{"formula": "cubic Cs2PbMnF6", "sg": "No. 225", "xc": "r2SCAN+U, Reuss's bound at 300 K", "Reuss bulk modulus at 300 K by r2SCAN+U [GPa]": 52.9}
{"formula": "KRuP", "sg": "P4/nmm", "xc": "r²SCAN", "density [g/cm³]": 3.37, "energy above competing phases [meV/atom]": -58, "cohesive energy [eV/atom]": 4.18, "states at Fermi level [per eV per atom]": 0.35}
{"formula": "trigonal Rb2Au6Pb", "sg": "No. 164", "xc": "r²SCAN", "energy of formation [eV per atom]": -0.11}
{"formula": "SrEu(CO3)2", "sg": "Pm", "xc": "HSE06", "band gap by HSE06 [eV]": 3.06}
{"formula": "orthorhombic Cs2NaGdP2", "sg": "No. 72", "xc": "r²SCAN", "energy of formation [eV per atom]": -0.86}
{"formula": "rhombohedral HgHf(BO3)2", "sg": "No. 148", "xc": "HSE06", "theoretical least direct gap [eV]": 4.77}
{"formula": "tetragonal CsNiO2", "sg": "No. 140", "xc": "r²SCAN", "remark": "the magnetic order is undecided", "largest atomic moment [μB]": 1.18, "magnetisation [T]": 0.34, "size of the spin polarisation at Fermi level [%]": 68, "lead of parallel spins over the best other order [meV per magnetic atom]": 0.0}
{"formula": "monoclinic SrBe2(BO3)(PO4)", "sg": "No. 7", "xc": "r²SCAN", "density [g/cm³]": 3.49, "energy above competing phases [meV/atom]": 38, "cohesive energy [eV/atom]": 6.14}
{"formula": "orthorhombic KPtAu", "sg": "No. 63", "xc": "r²SCAN", "density [g/cm³]": 11.37, "energy above competing phases [meV/atom]": 33, "cohesive energy [eV/atom]": 3.59, "states at Fermi level [per eV per atom]": 0.24}
{"formula": "β-indium(I) chloride", "xc": "PBE", "density [g/cm³]": 3.98, "energy above competing phases [meV/atom]": -23, "cohesive energy [eV/atom]": 2.74, "lab value": "density 4.18 g/cm³ (red, 298 K); InCl (P213): cohesive energy 2.95 eV per atom"}
{"formula": "monoclinic NaLi(BF4)2", "sg": "No. 12", "xc": "r2SCAN0", "volume [Å³ per atom]": 11.0}
{"formula": "orthorhombic lithium cobalt vanadate", "sg": "No. 74", "xc": "a test of r2SCAN+U's magnetic order (no splitting calculated)", "mean altermagnetic splitting in HSE06 [eV]": 0.000}
{"formula": "monoclinic BiAsTeSe2", "sg": "No. 14", "xc": "HSE06", "theoretical band gap [eV]": 1.36}
{"formula": "cubic RhPd3", "sg": "No. 221", "xc": "PBE", "net moment [μB per atom]": 0.00}
{"formula": "rock salt cesium fluoride", "sg": "No. 225", "xc": "PBE", "density [g/cm³]": 4.41, "energy above competing phases [meV/atom]": -1258, "cohesive energy [eV/atom]": 3.57, "lab value": "density 4.64 g/cm³ (single crystal), cohesive energy 169 kcal/mol (six-coordinate structure)"}
{"formula": "Sr2MgP2", "sg": "P21/c", "xc": "r2SCAN+rVV10", "volume [Å³ per atom]": 26.5}